1. the reaction TiF4* + AlH2* → AlH2F* + TiF3* on Al-terminated γ-TiAl(110): r²SCAN+rVV10//rev-vdW-DF2 (remark: the same calculation in rev-vdW-DF2 missed its lab check; the slab's lower magnetic state isn't used) transition-state energy relative to the separately adsorbed reactants 0.72 eV
2. the reaction Ru(Cp)* + O* → Ru(cyclo[CCHCHCHCH])* + OH* on Ru(0001): RPBE//rev-vdW-DF2 transition-state energy relative to the separately adsorbed reactants 2.13 eV
3. reaction Rh(Cp)* + O* → Rh* + cyclo[CH(O)CHCHCHCH]* on Rh(111): optB88-vdW//rev-vdW-DF2 (remark: the same calculation in rev-vdW-DF2 missed its lab check; the saddle is only one stage's, and another may be higher; DFT didn't follow the whole path) transition-state energy relative to the separately adsorbed reactants 2.24 eV
4. step NH₃* + I* → NH₂* + HI* on TaSi₂(101̄2) with Si termination: rev-vdW-DF2 (remark: this method missed its lab check; the surface itself rearranges) transition-state energy relative to the separately adsorbed reactants 1.56 eV
5. the reaction Ti(Cp)* + H* → Ti* + CpH* on Al-terminated Al3Ti(110): r²SCAN+rVV10//rev-vdW-DF2 (remark: the same calculation in rev-vdW-DF2 missed its lab check; the saddle is only one stage's, and another may be higher; DFT didn't follow the whole path) transition-state energy relative to the separately adsorbed reactants 3.07 eV
6. the reaction Co(acac)2* + H* → Co(acac)* + Hacac* on Co/Si-terminated CoSi(100), Hacac: acetylacetone (enol), acac: acetylacetonate: optB88-vdW//rev-vdW-DF2 (remark: the same calculation in rev-vdW-DF2 missed its lab check; DFT didn't follow the whole path) transition-state energy relative to the separately adsorbed reactants 1.52 eV
7. the reaction CH2CH* + O* → CH2C* + OH* on Mo(110): rev-vdW-DF2 (remark: this method missed its lab check) transition-state energy relative to the separately adsorbed reactants 1.49 eV
8. *CH₃C(CH₂)N + *O → *CH₃C(CH)N + *OH on W(110): RPBE//rev-vdW-DF2 transition-state energy relative to the separately adsorbed reactants 1.31 eV